1. reconstructed amorphous Al$_2$O$_3$ with F, recoil ejection of AlF from the surface, kick along the outward normal to the group AlF as a whole with ligands that it shared with its neighbours, which has 4 Al-O, 1 Al-F and 1 F-Al bonds to the surface and whose Al lies 2.99 Å below the highest atom, 1.11 nm² cell at 0 K, one trajectory after a recoil of 21.05 eV, the departing fragment being the kicked atoms with any ligands that hung on them, less any that have broken away: r2SCAN molecular dynamics (remark: a learned potential made the glass) force pulling the departing fragment back (at 55.93 fs) 4.29 eV/Å, force pulling the departing fragment back (at 77.75 fs) -3.93 eV/Å, force pulling the departing fragment back (at 95.45 fs) 1.14 eV/Å, force pulling the departing fragment back (at 113.92 fs) 0.38 eV/Å
2. (101)-oriented alpha-cristobalite SiO$_2$ with 4.9 Q3 Si-OH surface sites per nm², band of the Si-O stretch of OH bonded to Si (mixed with the motion of the slab's own bonds; the higher in wavenumber of 2 such; one mode per cell) at the reacting site before the step O-MoCl4* + H2O → O-MoCl3(OH)* + HCl (earlier: MoCl5 binds at O-H and loses Cl as HCl), 1.6 nm² cell: DFT (PBEsol) mean length of the stretching bonds 1.632 Å
3. CO* elimination from Rh(acac)(CO)$_2$* to Rh(acac)(CO)* on Rh(211) precovered by 5.6 Al per nm², 1.78 nm² cell, acac: acetylacetonate: harmonic transition-state theory on rev-vdW-DF2 (remark: this method missed its lab check on clean surfaces' barriers; may be too fast, as any rise to the separated fragments isn't counted) log10 of the reaction probability per collision from the gas (300 °C) 0.0
4. P21/c monoclinic phase of ZrO$_2$ with Ca dopants on 6.25% of cation sites and W co-dopants on 6.25%, stress-free, one quasi-random Zr28Ca2W2O64 cell: r2SCAN+rVV10 (remark: not checked against measurements) energy relative to the polar Pca21 phase -23.6 meV per formula unit
5. HfF$_4$ (100) surface, reaction Hf(OH)2* + 2 F* → Hf vacancy + HfF2(OH)2(g) at a top Hf atom (originally bonded to 6 F), 1.52 nm² cell: r2SCAN+rVV10 (remark: not checked against measurements) desorption energy of the etch product 4.19 eV
6. wurtzite GaN (P6$_3$mc), Li-for-Ga substitution, neutral, 2 unpaired electrons: r2SCAN meta-GGA (remark: sensitive to a small gap between the defect's levels) stretching force constant between Li and N (the nearest N) 1.7 eV/Å², stretching force constant between Li and N (the 2nd nearest N) 1.1 eV/Å², stretching force constant between Li and N (the 3rd to 4th nearest N) 0.5 eV/Å²
7. the reaction H2O* → OH* + H* on Ru(0001) precovered with 2.5 acac per nm², 1.59 nm² cell, acac: acetylacetonate: harmonic transition-state theory on rev-vdW-DF2 (remark: this method missed its lab check on clean surfaces' barriers; any barrier to entering the layer is left out) log10 of the reaction probability per collision from the gas (300 °C, if the layer doesn't block it) -1.7
8. alpha-Ge, In-vacancy pair (In$_\text{Ge}$–V$_\text{Ge}$), at the measured lattice, charge -3, atom: Ge with 3 Ge at 2.46 to 2.49 Å and 1 In at 2.83 Å, 2.2 Å from the defect: r2SCAN meta-GGA Bader charge of Ge (ground state) -0.08 e, change in the Bader charge of Ge (from the perfect crystal) -0.08 e
9. amorphous In-Ga-Zn-O (In:Ga:Zn = 2:1:2), O atom (bonded to 1 In, 1 Ga and 2 Zn; 3.61 Å from the defect) at an O vacancy (charge 0; the missing O was bonded to 2 In and 1 Ga; nearest metals In at 1.5 Å, In at 2.0 Å, Ga at 2.1 Å, Ga at 3.2 Å and Zn at 3.4 Å): HSE06 on r2SCAN geometries (remark: such values missed their lab check; a learned potential made the glass; the sign means little, as η is near 1) quadrupole coupling C_Q of ¹⁷O -2.14 MHz
10. bare W(110), surface W atom (bonded to 10 W, and to F and C of the adsorbate; 0.1 Å above the adsorbate-free surface's top heavy atom) beside reacted CF2 (split into CF (on W) and F (on W)), coverage 0.88 per nm²: PBEsol ΔSCF on r2SCAN+rVV10 geometries (remark: its lab check passed, but had no case like this; other products may be lower) core-level W 4f7/2 binding energy (from the Fermi level, calibrated to one measured line) 31.51 eV, core-level W 4f7/2 binding-energy shift (relative to the substrate's own line) 0.12 eV
11. amorphous gallium zinc oxide with an atomic Ga:Zn ratio of 1:1, O atom (neighbours Ga at 1.86 Å (which has 4 O), Ga at 1.88 Å (4 O), Zn at 2.04 Å (4 O); 3.5 Å from the defect) at an O vacancy (charge 0; the missing O was bonded to 2 Ga and 1 Zn; nearest metals Ga at 1.2 Å, Ga at 1.7 Å, Zn at 2.7 Å, Ga at 3.1 Å and Zn at 3.3 Å), 1 eV broadening, energy scale calibrated to ZnO's measured peak: r2SCAN with half a core hole (remark: not checked against measurements; a learned potential made the glass) peak cross-section of the O K-edge absorption (1st of 3 peaks) 1.19 Mb, peak cross-section of the O K-edge absorption (2nd of 3 peaks) 1.35 Mb, peak cross-section of the O K-edge absorption (3rd of 3 peaks) 0.63 Mb
12. o-HfO$_2$ (Pca2$_1$), C-Sc pair (C$_\text{O}$–Sc$_\text{Hf}$), charge +3, at a 3-fold site of O, C1 symmetry, local vibrational mode: the 2nd highest of 3, an asymmetric O-C-O stretch: PBEsol at r2SCAN's lattice (remark: its lab check passed, but had no case like this) harmonic wavenumber 1164 cm-1
13. short-circuited Cr/PbZr$_{0.5}$Ti$_{0.5}$O$_3$/Cr heterostructure (tetragonal P4mm film, all layers (001)-oriented), 17 cation planes thick, ending in (Zr,Ti)O2, ordered alloy, bcc Cr strained to fit the film, abrupt single-domain model: LDA on r2SCAN+rVV10 geometries (remark: the same calculation in r2SCAN+rVV10 missed its lab check; carriers spilled into the film in r2SCAN+rVV10, so barriers and fields reflect a pinned band edge, not the interface; includes any change in the interface's bonding) change in the electron barrier on polarization switching (pointing away from the electrode minus toward it) 0.55 eV
14. amorphous HfOF$_2$ (a-HfOF$_2$), reaction Hf(NMe2)3* + F* + HNMe2(g) → Hf(NMe2)4* + HF(g) at a top Hf atom (originally bonded to 6 F), 1.39 nm² cell: HSE06-D3(BJ)//r2SCAN+rVV10 (remark: not checked against measurements; one site of one small amorphous model) reaction energy of the ligand's uptake 1.49 eV
15. gaseous V(NH2)3, name: triamidovanadium: G0W0@ωB97X-D3(BJ)//ωB97X-D3(BJ) (remark: not checked against measurements) binding energy of occupied level 1 (counted from the highest, with levels of like energy grouped) 7.9 eV, binding energy of occupied level 2 (counted from the highest, with levels of like energy grouped) 8.0 eV, binding energy of occupied level 3 (counted from the highest, with levels of like energy grouped) 9.0 eV, binding energy of occupied level 4 (counted from the highest, with levels of like energy grouped) 9.1 eV, binding energy of occupied level 5 (counted from the highest, with levels of like energy grouped) 9.4 eV, binding energy of occupied level 6 (counted from the highest, with levels of like energy grouped) 9.7 eV
16. wurtzite BeO, interstitial Fe atom, with the pure elements as reservoirs: HSE06 hybrid DFT (remark: a lower state may be missing; the guest may have taken a host atom's site; a hybrid suits this metal reservoir poorly; not checked against measurements) formation energy with Fermi level at valence band top (charge +3) -2.35 eV, formation energy with Fermi level at valence band top (charge +2) -0.76 eV, formation energy with Fermi level at valence band top (charge 0) 9.93 eV
17. antipolar orthorhombic (Pbca) Hf$_{0.5}$Zr$_{0.5}$O$_2$ doped with 12.5 cat.% La, charge-compensated by oxygen vacancies on 3.12% of the O sites, clamped to the polar phase's (111) plane at -2% biaxial strain, in its own lowest orientation, one quasi-random Hf14Zr14La4O62 cell: DFT (PBEsol) (remark: not checked against measurements) shortest edge of the pseudocubic cell 5.035 Å, middle edge of the pseudocubic cell 5.135 Å, longest edge of the pseudocubic cell 5.249 Å
18. WN (Pm$\bar{3}$m), Ge-for-N substitution: RPBE on r2SCAN geometries (remark: not checked against measurements) solution energy (against bulk Ge and N2) 4.40 eV
19. S penetration into Nb(110), 1.6 S atoms/nm², from its most stable site on the surface to that up to 2.15 Å deep: rev-vdW-DF2 (remark: not checked against measurements) overall barrier (without zero-point energy) 2.74 eV, zero-point correction to the barrier 0 eV, rate prefactor (300 °C) 2.3e+12 s⁻¹
20. Ni3Si (Pm-3m), L12 structure, in tension along [110], other stresses relaxed: r2SCAN meta-GGA true tensile stress (at 1% tensile strain) 3.06 GPa, true tensile stress (at 2.5% tensile strain) 6.98 GPa
21. the gas-phase insertion IrH(PF3)4 + SiH2 → Ir(SiH3)(PF3)4: r2SCAN-D4 on a saddle from the learned potential OrbMol-v2 (remark: not checked against measurements; DFT didn't confirm this saddle) transition-state electronic energy relative to the separated reactants (singlet path) 6.3 kJ/mol
22. amorphous In-Ga-Zn-O (In:Ga:Zn = 1:3:6), Zn atom (neighbours O at 1.86, 1.92, 1.98 and 1.99 Å; nearest metal Zn at 2.98 Å; 2.44 Å from the defect) at interstitial H (charge +1; as a hydroxyl; nearest metals Zn at 2.4 Å, Zn at 2.4 Å, Zn at 2.5 Å, Ga at 2.6 Å and Zn at 2.6 Å): r2SCAN meta-GGA (remark: such values missed their lab check; a learned potential made the glass) quadrupole coupling C_Q of ⁶⁷Zn -20.0 MHz, field-gradient asymmetry η 0.49
23. F incorporated interstitially just under the mixed Co–Si termination of CoSi$_2$(110), 1.2 F atoms/nm², most stable site up to 2.15 Å deep: rev-vdW-DF2 largest displacement of a host atom 0.61 Å, strain energy of the host lattice 2.51 eV
24. Ni(CH$_2$CHCH$_2$)$_2$* → Ni(CH$_2$CHCH$_2$)(CH$_2$CHCH)* + H* on the Ni-terminated δ-Ni$_2$Si(100) surface (b < a < c setting) with 13.4 Si/nm² preadsorbed, 1.05 nm² cell: optB88-vdW//rev-vdW-DF2 (remark: the same calculation in rev-vdW-DF2 missed its lab check on clean surfaces' barriers; the surface itself rearranges) activation barrier from the adsorbed reactant 1.26 eV, energy of the transition state relative to the gas-phase reactant -1.59 eV